DFT results

substitutional indium (In_Hf) near the interface in an amorphous HfO2-on-InGaZn4O7 stack, both layers amorphous (a-HfO2 side, 1.1 Å from interface 2, site with 6 O nearest neighbors) was studied in HSE (remark: one site in one model; this method missed its lab check), where its isotropic O-17 hyperfine coupling of the atom with the most spin (charge state 0) equals -64.0 MHz.
Within HSE, substitutional zinc (Zn_Al) near the interface in an amorphous Al2O3-on-InGa3Zn2O8 stack, both layers amorphous (a-Al2O3 side, 1.3 Å from interface 2, site with 4 O nearest neighbors) (remark: one site in one model; a charge may be bound only by the small cell; this method missed its lab check) is found to have an isotropic O-17 hyperfine coupling of the atom with the most spin (charge state 0) of -50.0 MHz.
Within HSE, a near-interface In vacancy with 2 incorporated H atoms in an amorphous Al2O3/bixbyite In2O3(001) stack (in bixbyite In2O3, 3.7 Å from interface 1) (remark: one site in one model; this method missed its lab check) is found to have an isotropic O-17 hyperfine coupling of the atom with the most spin (charge state 0) of -45.8 MHz.